Relaxed structures from a DFT study of a Si vacancy near the interface of Si2N2O on Si(001)

They can include metastable forms and reference structures, such as a clean host or a free molecule. Learned potentials proposed many of the starting structures, and made any amorphous part.

A periodic cell (H16N100O50Si321), relaxed in HSE06:
487
Lattice="11.5491 11.5491 0 -11.5491 11.5491 0 -0.0578 0.2343 28.0609" pbc="T T T"
O -4.225 7.502 0.078
O 7.344 7.596 0.135
N 11.305 11.708 0.182
N -0.216 11.761 0.173
N 3.53 14.867 0.359
O -5.597 14.618 0.504
N 2.607 2.785 0.635
Si 2.55 4.54 0.618
Si -1.996 3.967 0.72
Si -5.007 11.475 0.685
Si 6.554 11.542 0.683
Si -5.686 7.651 0.837
Si -10.172 11.591 0.832
Si -2.02 15.466 0.849
Si 5.876 7.729 0.88
Si 1.345 7.765 0.92
Si 1.391 11.858 0.892
Si 5.118 15.257 0.936
Si 1.352 19.209 0.911
Si -1.08 7.83 1.02
Si -1.846 11.649 0.983
Si 9.696 11.651 0.989
Si -1.068 19.351 1.028
Si 2.097 15.53 1.144
Si -5.594 13.522 1.804
Si 1.907 9.8 2.043
Si -1.921 5.898 2.102
Si -5.581 9.642 2.106
Si 5.963 9.719 2.119
Si 5.87 13.398 2.127
Si -9.493 13.45 2.08
Si 1.911 21.195 2.055
Si -1.936 2.099 2.208
Si 5.588 17.283 2.179
Si -1.898 17.443 2.155
Si 1.923 5.949 2.346
Si 5.693 5.895 2.271
Si -1.783 9.696 2.273
Si -1.943 13.597 2.293
Si -1.782 21.234 2.269
Si 1.719 13.603 2.416
Si 1.934 17.473 2.382
Si -7.527 13.545 3.344
Si 0.08 2.144 3.45
Si -3.902 5.842 3.445
Si -7.624 9.753 3.374
Si 3.906 9.78 3.389
Si 3.855 13.473 3.49
Si -3.908 13.618 3.502
Si -3.851 17.448 3.518
Si -0.061 5.795 3.592
Si -3.757 9.634 3.572
Si 7.8 9.647 3.578
Si 0.112 9.763 3.622
Si 7.713 13.581 3.576
Si -0.043 17.336 3.639
Si 0.116 21.294 3.618
Si 3.842 5.944 3.657
Si 3.844 17.49 3.693
Si -0.12 13.59 3.77
Si -7.611 11.66 4.793
Si -7.659 15.448 4.819
Si 0.089 0.187 4.859
Si -3.841 3.964 4.891
Si -3.844 7.724 4.917
Si 0.019 7.781 4.913
Si -7.658 7.908 4.92
Si 3.891 7.908 4.907
Si -3.848 11.64 4.851
Si 3.862 11.611 4.896
Si 7.753 11.624 4.894
Si 3.866 15.441 4.869
Si -3.843 15.517 4.887
Si 0.017 19.331 4.941
Si 0.009 3.923 4.96
Si 0.005 11.629 5.029
Si -3.824 19.318 4.968
Si -0.037 15.501 5.07
Si 1.982 3.909 6.225
Si -5.749 11.629 6.236
Si 5.805 11.631 6.246
Si -9.54 11.685 6.206
Si 9.689 11.663 6.24
Si -5.772 15.504 6.231
Si 5.779 15.496 6.245
Si -1.933 3.929 6.275
Si -5.755 7.812 6.301
Si -1.914 7.762 6.286
Si 1.953 7.804 6.27
Si 5.787 7.821 6.305
Si -1.962 11.629 6.297
Si 1.963 11.636 6.309
Si -1.982 15.5 6.338
Si 1.966 15.459 6.279
Si -1.899 19.337 6.326
Si 1.958 19.357 6.28
Si -1.924 2.014 7.634
Si -5.785 5.849 7.633
Si -1.911 5.834 7.649
Si 1.973 5.833 7.588
Si 5.762 5.853 7.63
Si -5.756 9.743 7.649
Si -9.599 9.759 7.604
Si 9.652 9.75 7.642
Si -9.586 13.57 7.617
Si -5.763 13.576 7.593
Si 5.791 13.572 7.606
Si 1.969 17.393 7.616
Si -1.956 9.703 7.656
Si 1.931 9.713 7.659
Si 5.794 9.748 7.658
Si -1.947 13.558 7.661
Si 1.95 13.562 7.66
Si -1.936 17.408 7.691
Si 0.02 2.018 8.97
Si -3.854 5.832 8.999
Si 0.045 5.808 8.962
Si 3.847 5.828 9.002
Si -7.692 9.744 8.999
Si -3.864 9.733 9.04
Si -0.003 9.711 9.002
Si 3.861 9.733 9.018
Si 7.714 9.756 9.016
Si -7.676 13.589 8.979
Si -3.872 13.567 9.005
Si 0.002 13.562 8.993
Si 3.876 13.585 8.994
Si 7.697 13.565 8.992
Si -3.875 17.396 9.022
Si 0.036 17.363 8.98
Si 3.852 17.38 9.013
Si 0.037 21.284 8.992
Si 0.024 7.735 10.3
Si -7.703 7.778 10.314
Si -3.874 7.767 10.334
Si 3.849 7.767 10.32
Si 7.681 7.793 10.33
Si 0.036 19.302 10.295
Si 0.013 0.119 10.353
Si 0.021 3.91 10.383
Si -7.692 11.693 10.357
Si -3.871 11.678 10.399
Si 0 11.654 10.359
Si 3.858 11.689 10.367
Si 7.688 11.683 10.394
Si -7.714 15.466 10.407
Si -3.87 15.462 10.407
Si 0.013 15.46 10.396
Si 3.839 15.466 10.416
Si 7.691 15.458 10.398
Si -1.913 7.735 11.623
Si -1.906 19.294 11.616
Si -5.804 7.736 11.685
Si 5.751 7.745 11.684
Si 1.935 7.771 11.678
Si -9.615 11.728 11.719
Si -1.92 11.663 11.721
Si 1.93 11.719 11.719
Si 9.639 11.665 11.716
Si 1.938 19.323 11.68
Si -1.913 3.899 11.752
Si 1.913 3.908 11.808
Si -5.804 11.687 11.765
Si 5.753 11.687 11.764
Si -5.8 15.441 11.784
Si -1.921 15.449 11.758
Si 5.759 15.439 11.781
Si 1.912 15.455 11.811
Si -1.91 9.661 12.939
Si -9.632 9.752 12.947
Si -1.91 21.213 12.939
Si -1.959 5.866 13.049
Si -5.838 9.681 12.975
Si 1.919 9.747 12.951
Si 5.709 9.685 12.978
Si -1.958 17.422 13.045
Si 1.933 5.885 13.104
Si -5.785 17.383 13.096
Si 1.933 17.433 13.104
Si 5.76 17.377 13.1
Si -1.878 1.988 13.172
Si -1.884 13.537 13.176
Si -5.82 13.567 13.248
Si 5.737 13.567 13.247
Si 1.899 13.549 13.258
Si -9.648 13.555 13.261
Si -3.87 9.547 14.196
Si 7.678 9.543 14.197
Si -7.764 9.697 14.328
Si 3.787 9.696 14.336
Si 0.01 9.833 14.276
Si 0.008 21.377 14.276
Si -0.044 6.003 14.384
Si -0.045 17.545 14.382
Si -3.863 5.782 14.457
Si 3.866 5.813 14.493
Si -3.813 13.494 14.521
Si 7.745 13.49 14.522
Si -3.862 17.334 14.455
Si 3.862 17.357 14.497
Si -0.024 2.045 14.689
Si -7.75 13.536 14.707
Si 3.801 13.531 14.698
Si -0.025 13.59 14.687
Si -3.891 11.369 15.586
Si 7.657 11.362 15.588
Si -3.946 7.754 15.723
Si 3.783 7.803 15.724
Si -0.021 8.008 15.667
Si -3.953 19.301 15.727
Si 3.772 19.356 15.717
Si -0.028 19.548 15.666
Si 0 4.202 15.846
Si 0.001 15.74 15.843
Si -3.735 3.893 15.897
Si -7.752 11.432 15.906
Si 3.8 11.436 15.908
Si -0.106 11.495 15.946
Si -3.74 15.447 15.894
Si -0.113 23.041 15.941
Si 3.814 4.015 16.071
Si 3.809 15.551 16.069
Si -1.999 8.234 16.91
Si -5.703 10.684 16.894
Si 5.844 10.674 16.893
Si -2.006 19.772 16.911
Si 1.855 7.869 17.083
Si -5.898 8.167 17.054
Si 5.653 8.159 17.078
Si 1.843 19.406 17.082
Si -2.19 11.125 17.162
Si 9.356 11.11 17.165
Si -5.659 15.224 17.234
Si 5.887 15.201 17.223
Si -1.823 4.438 17.312
Si 1.803 4.65 17.316
Si -9.727 11.087 17.257
Si 1.833 11.097 17.268
Si -1.826 15.974 17.301
Si 1.8 16.178 17.321
N 1.687 6.309 18.025
N 1.92 9.44 17.991
N -2.46 9.6 18.044
O -2.285 12.549 18.011
O 9.262 12.543 18
N 1.68 17.839 18.02
N 1.88 20.982 17.989
N 9.088 9.585 18.056
H -1.502 3.366 18.276
N -5.48 13.74 18.259
N 6.064 13.721 18.259
H -1.505 14.902 18.265
O -6.23 7.241 18.411
O 1.51 3.491 18.461
Si -1.783 6.601 18.467
O 5.335 7.255 18.457
O 1.508 15.028 18.477
Si -1.799 18.127 18.457
N -9.618 12.191 18.6
N 1.939 12.19 18.621
N -5.255 16.232 18.641
N 6.291 16.22 18.621
Si -5.409 12.043 18.727
Si 6.14 12.019 18.729
N -3.29 7.175 19.096
N -3.302 18.698 19.102
Si 1.723 2.194 19.397
Si 1.727 13.742 19.43
Si 5.486 17.508 19.416
Si 5.495 5.963 19.456
Si 8.295 8.843 19.489
Si -3.258 8.87 19.477
Si -2.722 13.002 19.493
Si 8.823 12.985 19.484
Si -4.927 14.796 19.513
Si 6.618 14.789 19.501
N -0.526 7.061 19.643
N -6.7 11.208 19.606
N 4.852 11.178 19.611
N -0.542 18.576 19.628
Si 1.119 6.566 19.679
Si 1.674 9.447 19.699
Si -8.244 11.878 19.711
Si 3.318 11.875 19.725
Si 1.103 18.087 19.671
Si 1.647 20.983 19.697
H -3.658 6.693 19.91
N -4.081 12.036 19.888
N 7.476 12.004 19.878
H -3.644 18.22 19.93
N 4.095 5.118 20.002
O -4.742 9.4 19.95
O 6.817 9.365 19.98
O 0.097 9.66 20.026
N -8.193 13.586 19.964
N 3.365 13.58 19.988
N 8.219 14.543 19.955
N -3.321 14.563 19.961
N 4.095 16.663 19.995
O 0.083 21.166 20.097
N 2.101 19.433 20.331
N 2.122 7.904 20.354
O -1.449 12.712 20.449
O 10.097 12.692 20.437
N -9.023 10.608 20.61
N 2.54 10.613 20.635
Si -0.704 8.421 20.716
Si -7.45 14.949 20.661
Si 4.104 14.95 20.674
Si -0.721 19.901 20.74
N 1.337 5.314 20.767
O -5.305 6.474 20.819
Si -6.049 10.025 20.77
Si 5.5 9.977 20.78
O 5.696 14.657 20.844
N 1.325 16.846 20.774
N 0.778 2.482 20.889
N -2.319 8.83 20.933
N 0.789 14.032 20.933
O -5.861 14.643 20.852
O -5.316 17.966 20.898
N -2.33 20.333 20.951
Si 2.989 5.461 21.249
Si 2.98 17.009 21.233
N -6.837 8.599 21.447
N 4.756 8.547 21.511
Si -0.725 2.058 21.563
Si -4.097 11.912 21.606
Si 7.467 11.859 21.594
Si -0.723 13.612 21.586
Si 1.319 3.885 21.738
Si -3.13 14.826 21.672
Si 8.408 14.788 21.668
O -1.533 3.478 21.759
Si 3.088 8.12 21.833
O -1.519 15.042 21.778
Si 1.315 15.443 21.794
Si 3.061 19.664 21.798
N 3.032 3.862 21.871
N 3.035 15.42 21.879
N 6 11.114 22.006
N -5.563 11.166 22.016
H -3.88 4.408 22.123
Si -5.658 7.448 22.101
H -3.854 16.017 22.095
Si 5.903 7.353 22.223
O -0.042 8.217 22.186
O -0.099 19.587 22.208
Si -9.152 10.75 22.285
Si 2.408 10.771 22.308
N 8.662 10.941 22.363
N -2.882 11 22.352
N 3.076 6.562 22.527
Si -2.885 9.315 22.472
Si 8.664 9.252 22.501
N -3.543 13.345 22.492
N 8.02 13.293 22.473
N 3.06 18.117 22.501
N -4.392 8.474 22.73
N 7.239 8.287 22.849
O -10.502 11.42 22.801
O 1.059 11.44 22.838
O -7.966 11.671 22.791
O 3.592 11.7 22.808
N -9.036 9.217 22.972
N 2.567 9.244 23.001
N -0.821 1.411 23.18
Si 5.126 11.87 23.244
N -0.828 12.973 23.208
Si -6.452 11.871 23.28
N 0.737 4.222 23.356
Si -2.447 12.292 23.411
Si 9.123 12.254 23.392
N 5.125 13.585 23.378
H -5.581 14.105 23.426
H 5.995 14.096 23.423
N 0.75 15.816 23.434
N -6.177 6.38 23.463
N -6.441 13.582 23.488
N 5.36 6.283 23.635
H -4.761 8.786 23.628
Si -0.482 8.103 23.741
H 7.012 8.421 23.832
Si -0.545 19.52 23.766
Si 0.775 1.065 23.858
O -3.614 6.056 23.867
N -1.055 6.524 23.91
N -1.843 9.159 23.909
Si 0.777 12.644 23.89
N -9.395 13.654 23.943
N -1.824 20.669 23.92
Si 3.722 5.946 24.028
N 2.145 13.701 23.969
Si 3.763 17.512 23.979
N -1.21 17.973 23.995
O -3.841 17.093 24.25
Si -0.265 5.113 24.33
Si 3.819 14.153 24.294
Si -7.755 14.14 24.39
N 3.455 15.866 24.444
Si -0.322 16.601 24.439
N 3.398 4.298 24.476
Si 1.791 3.661 24.622
Si -5.032 5.977 24.615
Si 2.083 20.834 24.622
Si 2.169 9.375 24.656
Si 1.839 15.264 24.704
Si -2.353 5.956 24.83
N 0.84 8.246 24.847
N 5.466 11.386 24.834
N 0.814 19.64 24.826
H -9.99 10.582 24.916
H 1.756 10.72 24.93
N -6.182 11.376 24.883
N -3.064 11.613 24.916
N 8.567 11.607 24.924
N -1.669 4.376 25.021
Si -5.229 17.408 24.992
Si -2.454 17.361 24.971
H 5.386 10.427 25.136
N -1.693 15.831 25.137
H -6.373 10.434 25.195
Si -2.38 10.071 25.273
Si 9.224 10.058 25.276
O 6.554 16.044 25.262
N 3.186 6.819 25.42
O -11.036 12.218 25.404
O 0.502 12.274 25.447
N 3.196 18.329 25.393
N 0.722 5.517 25.713
O -8.212 9.293 25.728
Si 1.491 7.007 25.845
O -5.127 7.138 25.757
O 6.41 7.266 25.811
O 3.408 9.327 25.77
N 0.685 16.988 25.839
Si 1.501 18.456 25.861
N 4.12 13.625 25.956
O -3.507 9.218 26.087
O 8.098 9.235 26.114
Si -6.214 12.538 26.15
Si 5.441 12.562 26.075
N -7.561 13.606 26.081
O -5.477 16.208 26.108
O -2.643 6.723 26.231
N 6.892 13.54 26.162
N 1.455 3.153 26.253
O -1.179 10.503 26.284
N -4.762 13.532 26.256
O -2.693 18.24 26.316
O -1.127 22.022 26.292
Si -3.353 12.538 26.401
Si 8.286 12.567 26.388
N -1.814 13.285 26.413
N 9.829 13.317 26.384
N 1.625 14.749 26.365
Si -1.716 3.469 26.469
Si 10.976 12.01 26.549
Si -3.869 7.733 26.586
Si -0.612 12.031 26.559
Si -1.862 14.965 26.576
Si 6.927 15.203 26.622
Si -3.852 19.328 26.648
Si 3.501 19.495 26.637
Si 3.508 7.973 26.676
Si 0.85 4.498 27.136
Si -8.946 13.727 27.122
Si -4.839 15.046 27.138
Si 2.95 13.962 27.152
Si 0.78 15.919 27.279
N -3.116 3.926 27.37
N 1.932 7.688 27.383
N 1.956 19.15 27.383
O -6.145 11.622 27.506
O 5.459 11.715 27.476
O -9.308 12.189 27.567
N -3.225 15.429 27.557
O 5.843 15.793 27.623
N -0.683 4.087 27.714
O -6.876 8.051 27.714
H -1.549 8.2 27.671
H -1.534 19.704 27.678
O 4.656 8.049 27.781
O 2.423 12.543 27.801
N -0.784 15.548 27.762
N -3.416 11.801 28.017
N 8.148 11.856 28.013

A periodic cell (H16N100O50Si321, charge -1, net moment 1 μB), relaxed in HSE06:
487
Lattice="11.5491 11.5491 0 -11.5491 11.5491 0 -0.0578 0.2343 28.0609" pbc="T T T"
O -4.226 7.498 0.079
O 7.343 7.574 0.151
N 11.304 11.708 0.184
N -0.215 11.764 0.176
O -5.628 14.523 0.428
N 3.529 14.867 0.361
N 2.614 2.783 0.632
Si 2.595 4.55 0.601
Si -1.99 3.966 0.723
Si -5.008 11.485 0.692
Si 6.551 11.514 0.692
Si -5.688 7.649 0.841
Si -10.169 11.594 0.834
Si -2.039 15.478 0.846
Si 5.87 7.621 0.933
Si 1.354 7.751 0.928
Si 1.393 11.851 0.898
Si 5.119 15.25 0.941
Si 1.343 19.207 0.914
Si -1.071 7.83 1.022
Si 9.695 11.647 0.994
Si -1.848 11.656 0.984
Si -1.08 19.343 1.036
Si 2.095 15.528 1.149
Si -5.604 13.536 1.801
Si 1.913 9.795 2.046
Si -1.91 5.898 2.105
Si -5.582 9.642 2.101
Si 5.966 9.67 2.099
Si 5.867 13.386 2.125
Si -9.487 13.457 2.075
Si -5.861 17.185 2.114
Si 1.908 21.195 2.054
Si -1.936 2.099 2.211
Si 5.588 17.28 2.181
Si -1.935 17.448 2.17
Si 1.959 5.942 2.347
Si -1.782 9.699 2.271
Si -1.952 13.606 2.291
Si -1.788 21.232 2.275
Si 1.717 13.601 2.419
Si 1.925 17.472 2.385
Si -7.525 13.57 3.345
Si 0.084 2.149 3.448
Si -3.897 5.846 3.444
Si -7.625 9.76 3.371
Si 3.918 9.776 3.386
Si 3.854 13.475 3.493
Si -3.919 13.645 3.497
Si -3.936 17.476 3.475
Si -0.036 5.798 3.583
Si 3.927 5.974 3.597
Si -3.758 9.644 3.57
Si 7.789 9.646 3.581
Si 0.114 9.765 3.62
Si 7.71 13.583 3.576
Si -0.061 17.34 3.633
Si 0.114 21.296 3.618
Si 3.841 17.493 3.691
Si -0.127 13.596 3.768
Si 3.891 3.944 4.797
Si -7.613 11.675 4.784
Si -3.851 11.658 4.84
Si 0.089 0.192 4.857
Si -3.84 3.968 4.889
Si -3.843 7.731 4.914
Si 0.023 7.781 4.91
Si -7.66 7.913 4.917
Si 3.891 7.895 4.893
Si 3.862 11.608 4.891
Si 7.751 11.625 4.89
Si 3.864 15.444 4.868
Si -3.846 15.557 4.865
Si 0.012 19.333 4.941
Si 0.015 3.93 4.957
Si 0.002 11.634 5.026
Si -3.824 19.308 4.957
Si -0.043 15.508 5.069
Si 1.993 3.919 6.216
Si -5.751 11.638 6.229
Si 5.804 11.634 6.244
Si -9.539 11.691 6.202
Si 9.688 11.666 6.236
Si -5.773 15.512 6.215
Si 5.779 15.5 6.243
Si -1.929 3.934 6.271
Si -5.755 7.817 6.297
Si -1.912 7.767 6.281
Si 1.961 7.808 6.263
Si 5.787 7.83 6.296
Si -1.966 11.636 6.291
Si 1.963 11.638 6.305
Si -1.993 15.51 6.329
Si 1.962 15.463 6.276
Si -1.907 19.344 6.321
Si 1.955 19.361 6.277
Si -1.922 2.018 7.63
Si -1.911 5.839 7.646
Si 1.972 5.839 7.584
Si -5.785 5.854 7.63
Si 5.761 5.859 7.62
Si -9.601 9.764 7.601
Si -5.757 9.751 7.643
Si 9.653 9.753 7.64
Si -9.583 13.58 7.61
Si -5.764 13.588 7.584
Si 5.79 13.575 7.604
Si 1.967 17.397 7.614
Si -1.957 9.709 7.651
Si 1.929 9.714 7.655
Si 5.793 9.749 7.655
Si -1.95 13.567 7.654
Si 1.949 13.564 7.656
Si -1.937 17.414 7.686
Si 0.023 2.023 8.965
Si -3.854 5.836 8.996
Si 0.046 5.814 8.959
Si 3.848 5.832 8.996
Si -7.692 9.748 8.994
Si -3.865 9.738 9.036
Si -0.005 9.717 8.998
Si 3.86 9.738 9.015
Si 7.713 9.761 9.012
Si -7.675 13.593 8.973
Si -3.875 13.572 8.999
Si -0.001 13.566 8.988
Si 3.875 13.588 8.992
Si 7.698 13.569 8.989
Si -3.878 17.4 9.016
Si 0.034 17.368 8.977
Si 3.851 17.383 9.01
Si 0.037 21.29 8.991
Si 0.015 0.125 10.35
Si 0.023 7.74 10.297
Si -7.704 7.782 10.311
Si -3.874 7.772 10.331
Si 3.848 7.77 10.316
Si 7.68 7.797 10.327
Si 0.036 19.306 10.293
Si 0.021 3.914 10.38
Si -7.691 11.698 10.353
Si -3.872 11.683 10.395
Si -0.002 11.658 10.356
Si 3.857 11.691 10.365
Si 7.688 11.686 10.391
Si -7.714 15.471 10.403
Si -3.87 15.466 10.403
Si 0.012 15.464 10.393
Si 3.838 15.469 10.413
Si 7.691 15.462 10.395
Si -1.914 7.738 11.621
Si -1.907 19.297 11.614
Si -1.912 3.901 11.75
Si -5.804 7.739 11.683
Si 5.75 7.748 11.682
Si 1.934 7.774 11.675
Si -9.614 11.731 11.717
Si -1.921 11.667 11.719
Si 1.928 11.722 11.717
Si 9.64 11.669 11.713
Si 1.938 19.326 11.678
Si 1.913 3.911 11.805
Si -5.804 11.689 11.762
Si 5.753 11.69 11.761
Si -5.8 15.443 11.78
Si 5.759 15.441 11.779
Si -1.923 15.452 11.756
Si 1.911 15.457 11.809
Si -1.911 9.664 12.938
Si 1.918 9.749 12.95
Si -9.633 9.755 12.946
Si -1.91 21.216 12.937
Si -1.959 5.869 13.048
Si -5.839 9.684 12.974
Si 5.709 9.688 12.977
Si -1.959 17.424 13.043
Si 1.932 5.887 13.102
Si -5.786 17.385 13.094
Si 1.933 17.435 13.102
Si 5.759 17.38 13.098
Si -1.878 1.99 13.17
Si -1.885 13.54 13.174
Si -5.82 13.57 13.246
Si 5.737 13.569 13.246
Si -9.647 13.558 13.259
Si 1.899 13.552 13.257
Si -3.871 9.549 14.196
Si 7.677 9.546 14.196
Si -7.765 9.698 14.328
Si 3.787 9.698 14.336
Si 0.01 9.834 14.276
Si 0.008 21.379 14.276
Si -0.045 6.004 14.384
Si -0.046 17.547 14.381
Si -3.864 5.783 14.455
Si 3.866 5.815 14.492
Si -3.813 13.495 14.521
Si 7.745 13.491 14.521
Si -3.863 17.337 14.453
Si 3.862 17.358 14.496
Si -0.024 2.046 14.688
Si -7.75 13.537 14.706
Si 3.801 13.533 14.698
Si -0.025 13.591 14.687
Si -3.892 11.371 15.588
Si 7.657 11.364 15.59
Si -3.946 7.755 15.723
Si 3.783 7.804 15.724
Si -0.02 8.009 15.669
Si -3.953 19.303 15.727
Si 3.772 19.357 15.717
Si -0.028 19.549 15.666
Si 0.002 4.202 15.846
Si 0.002 15.742 15.843
Si -3.735 3.895 15.896
Si -7.753 11.433 15.907
Si 3.799 11.437 15.909
Si -0.106 11.495 15.947
Si -3.741 15.449 15.893
Si -0.113 23.042 15.941
Si 3.815 4.016 16.071
Si 3.81 15.552 16.069
Si -1.999 8.233 16.91
Si -5.704 10.684 16.895
Si 5.844 10.675 16.895
Si -2.006 19.774 16.913
Si 1.856 7.869 17.085
Si -5.898 8.167 17.054
Si 5.654 8.16 17.078
Si 1.842 19.406 17.083
Si -2.19 11.126 17.163
Si 9.356 11.112 17.166
Si -5.658 15.224 17.235
Si 5.889 15.201 17.224
Si -1.822 4.439 17.31
Si 1.805 4.65 17.318
Si -9.727 11.088 17.259
Si 1.834 11.096 17.271
Si -1.827 15.976 17.3
Si 1.8 16.178 17.322
N 1.689 6.309 18.026
N 1.921 9.44 17.994
N -2.459 9.6 18.046
O -2.284 12.549 18.012
O 9.262 12.543 18.004
N 1.68 17.839 18.022
N 1.88 20.982 17.99
N 9.088 9.586 18.058
H -1.505 3.366 18.275
N -5.478 13.74 18.259
N 6.065 13.721 18.261
H -1.507 14.904 18.264
O -6.228 7.239 18.411
O 1.511 3.49 18.462
Si -1.78 6.601 18.467
O 5.336 7.254 18.456
O 1.509 15.026 18.477
Si -1.798 18.128 18.458
N -9.618 12.19 18.603
N 1.939 12.189 18.624
N -5.253 16.232 18.642
N 6.294 16.22 18.623
Si -5.409 12.042 18.728
Si 6.139 12.019 18.733
N -3.289 7.174 19.095
N -3.301 18.7 19.103
Si 1.724 2.194 19.401
Si 1.729 13.742 19.432
Si 5.488 17.507 19.418
Si 5.496 5.963 19.458
Si 8.296 8.845 19.492
Si -3.256 8.868 19.479
Si -2.721 13 19.494
Si 8.823 12.984 19.488
Si -4.925 14.796 19.513
Si 6.62 14.789 19.503
N -0.524 7.058 19.644
N -6.699 11.207 19.607
N 4.852 11.177 19.615
N -0.541 18.575 19.631
Si 1.121 6.563 19.681
Si 1.674 9.446 19.702
Si -8.244 11.876 19.714
Si 3.317 11.873 19.731
Si 1.104 18.086 19.674
Si 1.646 20.981 19.698
H -3.656 6.691 19.908
N -4.08 12.035 19.888
N 7.476 12.003 19.882
H -3.646 18.222 19.929
N 4.096 5.116 20.004
O -4.739 9.398 19.952
O 6.817 9.367 19.982
O 0.096 9.656 20.028
N -8.191 13.584 19.965
N 3.366 13.58 19.989
N 8.22 14.541 19.958
N -3.319 14.562 19.962
N 4.097 16.662 19.997
O 0.081 21.164 20.097
N 2.101 19.432 20.333
N 2.123 7.902 20.356
O -1.447 12.712 20.448
O 10.098 12.69 20.44
N -9.025 10.606 20.611
N 2.537 10.612 20.639
Si -0.702 8.416 20.719
Si -7.448 14.947 20.664
Si 4.106 14.948 20.677
Si -0.722 19.9 20.744
N 1.339 5.311 20.768
O -5.303 6.474 20.82
Si -6.047 10.023 20.771
Si 5.501 9.977 20.785
O 5.698 14.656 20.846
N 1.328 16.844 20.774
N 0.778 2.481 20.891
N -2.318 8.823 20.935
N 0.791 14.031 20.933
O -5.858 14.642 20.851
O -5.313 17.967 20.897
N -2.33 20.332 20.954
Si 2.982 17.008 21.235
Si 2.99 5.458 21.251
N -6.835 8.597 21.448
N 4.758 8.545 21.509
Si -0.724 2.055 21.568
Si -4.094 11.907 21.606
Si 7.467 11.858 21.599
Si -0.721 13.611 21.588
Si 1.32 3.883 21.745
Si -3.13 14.822 21.674
Si 8.408 14.785 21.673
O -1.534 3.475 21.761
Si 3.091 8.117 21.837
O -1.519 15.04 21.778
Si 1.318 15.44 21.798
Si 3.062 19.664 21.801
N 3.033 3.86 21.872
N 3.037 15.42 21.881
N 5.999 11.115 22.01
N -5.56 11.163 22.016
H -3.879 4.408 22.125
Si -5.656 7.446 22.104
H -3.855 16.01 22.1
Si 5.903 7.351 22.225
O -0.038 8.212 22.187
O -0.099 19.589 22.211
Si -9.155 10.75 22.287
Si 2.409 10.768 22.314
N -2.877 10.995 22.347
N 8.663 10.94 22.366
N 3.077 6.56 22.529
Si -2.881 9.31 22.476
Si 8.663 9.252 22.506
N -3.539 13.338 22.492
N 8.02 13.291 22.477
N 3.062 18.116 22.503
N -4.39 8.472 22.733
N 7.238 8.287 22.849
O -10.503 11.42 22.803
O 1.061 11.436 22.846
O -7.966 11.672 22.781
O 3.592 11.708 22.796
N -9.033 9.217 22.975
N 2.576 9.242 23.007
N -0.823 1.409 23.183
Si 5.123 11.874 23.247
N -0.825 12.97 23.207
Si -6.454 11.87 23.277
N 0.737 4.222 23.358
Si 9.122 12.25 23.4
Si -2.442 12.284 23.411
N 5.12 13.59 23.38
H 5.992 14.096 23.442
N 0.749 15.813 23.432
N -6.175 6.377 23.464
N -6.445 13.582 23.478
H -5.574 14.09 23.465
N 5.361 6.282 23.629
H -4.757 8.783 23.631
Si -0.473 8.099 23.745
H 7.019 8.407 23.837
Si -0.547 19.519 23.771
Si 0.775 1.065 23.862
O -3.613 6.051 23.869
N -1.052 6.523 23.915
N -1.836 9.155 23.909
Si 0.779 12.642 23.895
N -9.399 13.656 23.942
N -1.827 20.666 23.925
Si 3.724 5.944 24.033
N 2.142 13.705 23.974
Si 3.764 17.512 23.983
N -1.208 17.972 23.997
O -3.835 17.106 24.237
Si -0.262 5.112 24.338
Si 3.814 14.154 24.302
Si -7.758 14.137 24.389
N 3.451 15.868 24.449
Si -0.326 16.596 24.435
N 3.398 4.295 24.473
Si 1.79 3.664 24.632
Si -5.03 5.975 24.618
Si 2.082 20.832 24.625
Si 2.185 9.366 24.667
Si 1.833 15.27 24.716
Si -2.35 5.953 24.832
N 0.849 8.242 24.849
N 5.459 11.388 24.836
N 0.815 19.636 24.827
H -9.994 10.578 24.915
H 1.777 10.715 24.934
N -6.186 11.368 24.877
N -3.055 11.602 24.911
N 8.562 11.601 24.928
N -1.668 4.373 25.022
Si -5.224 17.407 24.985
Si -2.454 17.363 24.974
H 5.384 10.429 25.139
N -1.695 15.83 25.134
H -6.383 10.427 25.188
Si -2.371 10.064 25.275
Si 9.217 10.051 25.287
O 6.553 16.044 25.267
N 3.192 6.817 25.421
O -11.037 12.212 25.406
O 0.506 12.264 25.448
N 3.197 18.332 25.394
N 0.731 5.509 25.715
O -8.216 9.292 25.733
O -5.125 7.14 25.755
O 6.411 7.259 25.811
O 3.421 9.314 25.781
N 0.698 16.973 25.828
Si 1.5 7.001 25.852
Si 1.502 18.45 25.861
N 4.119 13.625 25.961
O -3.5 9.213 26.088
O 8.095 9.225 26.124
Si -6.208 12.535 26.142
Si 5.44 12.561 26.081
N -7.559 13.599 26.074
O -5.474 16.191 26.076
O -2.644 6.718 26.234
N -4.75 13.522 26.208
N 6.892 13.539 26.161
N 1.456 3.149 26.258
O -1.173 10.498 26.288
O -2.694 18.237 26.319
O -1.128 22.019 26.293
Si -3.348 12.533 26.393
Si 8.284 12.564 26.395
N -1.808 13.281 26.404
N 9.828 13.313 26.38
N 1.621 14.741 26.373
Si -1.712 3.466 26.472
Si -3.866 7.731 26.59
Si -0.608 12.028 26.563
Si 10.975 12.008 26.553
Si -1.866 14.962 26.574
Si 6.929 15.201 26.627
Si 3.497 19.494 26.643
Si 3.522 7.959 26.695
Si -3.861 19.319 26.668
Si -8.94 13.726 27.126
Si -4.842 15.026 27.107
Si 0.863 4.497 27.154
Si 2.949 13.959 27.16
Si 0.774 15.913 27.285
N -3.114 3.924 27.371
N 1.934 7.687 27.385
N 1.952 19.143 27.385
O -6.134 11.627 27.501
O 5.46 11.713 27.477
N -3.234 15.419 27.546
O -9.307 12.185 27.565
O 5.843 15.789 27.627
N -0.68 4.084 27.713
O -6.878 8.046 27.716
H -1.547 8.2 27.675
H -1.536 19.711 27.683
O 4.665 8.025 27.799
O 2.426 12.538 27.806
N -0.794 15.556 27.76
N -3.415 11.81 28.015
N 8.147 11.853 28.015
